FePt2Ni2(10-11) surface [R-3m], 9.1 Å thick film by MACE-MPA-0 (machine-learned potential) -> surface energy σ 2.1 J m-2
Cd6Se3Te2S [Cm] by HSE06@PBE -> calculated band gap E_g 1.3 eV
MgSn3Se4 [Pm-3m] by MACE-MPA-0 (machine-learned potential) -> E_f -0.6 eV per atom
zinc-blende GaAs(110) surface, 6.0 Å thick film by HSE03 -> electron affinity 4.7 eV; vs experiment: electron affinity = 4.07 eV (single crystal, (110) face, photoelectric threshold minus gap)
Sb3GaSe3STe2, sheet by BLYP (remark: doubtful) -> electron affinity 4.3 eV
InGaP2 [P3m1] by PBEsol -> lattice parameter a 3.984 Å, lattice parameter c 6.589 Å, density ρ 4.519 g cm⁻³, mean nearest-neighbor separation 2.405 Å, smallest interatomic separation 2.356 Å
HgZnS2 [R3m] by HSE06@PBE -> calculated smallest direct gap 1.344 eV
FeB-type TiSi(100) surface, 12.8 Å thick film by PBEsol (remark: doubtful: it includes the strain energy of another functional's geometry) -> surface energy σ 2.7 J m-2
Ta2Si [I4/mcm], (101) surface, 5.9 Å film by PBE -> mean nearest-neighbor separation 2.575 Å, film thickness t from the outermost nuclear positions 4.229 Å, smallest interatomic separation 2.514 Å
CuZnS2(11-20) surface [P3m1], 9.4 Å thick film by r²SCAN -> calculated band gap E_g 0.0 eV
AuCrS2(11-20) surface [R-3m], 7.1 Å thick film by LDA -> maximum site-projected spin moment 2.759 μB
Ga4PAs2Sb(010) surface [Cm], 6.2 Å thick film by PET-OMat-S (machine-learned potential) -> surface energy σ 0.5 J m-2